DFT results

r²SCAN run on AlPd₆Pt₂ in #12 finished: avg. Bader vol. (Pd) = 15.7 Å^3, avg. Bader vol. (Pt) = 16.6 Å^3, avg. Bader vol. (Al) = 5.8 Å^3
r²SCAN run on Au8GeSb2 in C2/m finished: imaginary part of the interband dielectric function at 0.5 eV = 140, imaginary part of the interband dielectric function at 0.75 eV = 99, imaginary part of the interband dielectric function at 1 eV = 68, imaginary part of the interband dielectric function at 1.25 eV = 49, imaginary part of the interband dielectric function at 1.5 eV = 33, imaginary part of the interband dielectric function at 2 eV = 20
r2SCAN+rVV10 run on Rb3CeBi2Se6 in C2/m finished: magnetic moment at the Ce site = 1.02 μ_B
r2SCAN+rVV10 run on AsNSr₄Te in #63 finished: nearest-neighbour Sr–N distance = 2.51 angstrom, nearest-neighbour Sr–As distance = 3.19 angstrom, nearest-neighbour Sr–Te distance = 3.30 angstrom
r²SCAN run on BaF₄Sn in #38 finished: occupation n_5p per Ba atom = 5.9, band center ε_5p − E_VBM of occupied Ba states = -11.22 eV, occupation n_5s per Sn atom = 1.8, band center ε_5s − E_VBM of occupied Sn states = -3.34 eV, occupation n_5p per Sn atom = 0.8, band center ε_5p − E_VBM of occupied Sn states = -3.87 eV
r²SCAN run on PtRh₂Sr₆ in #162 finished: mean atomic volume = 36 Å3/atom
r²SCAN run on Hf4NiIr in I422 finished: E_f = -0.5 eV per atom
HSE run on O₆P₂Sr in #14 finished: theoretical minimum direct band gap = 7.48 eV, theoretical E_gap with SO coupling = 7.48 eV [experiment: O6P2Sr (amorphous): optical gap 6.8 eV (metaphosphate glass, thin sample, edge at 180 nm, VUV transmission edge)]